crystal & symmetry & system & functional & remark & result & experimental value \\
\hline
barium titanium manganese antimonide Ba$_2$TiMnSb$_4$ & I$\bar{4}$m2 & (100) surface, film thickness 8.9 Å & PBE & doubtful & E$_{surf}$ 0.48 J/m² & - \\
SiGe$_5$ & I$\bar{4}$m2 & neutral Va$_{Ge}$ (site 3 of 3), simulation box of 30 atoms & PBEsol & - & mean outward relaxation of the nearest neighbours around the defect -0.442 Å; max. displacement of host atoms 0.547 Å & - \\
zinc-blende GaN(110) surface & - & film thickness 6.4 Å & PBE & - & electron affinity 4.26 eV & GaN (wurtzite, P63mc): electron affinity 4.1 eV (298 K) \\
Li3N & P6/mmm & (10-10) surface, 15.6 Å film & r2SCAN & doubtful: it includes the strain energy of another functional's geometry & E$_{surf}$ 0.56 J/m² & - \\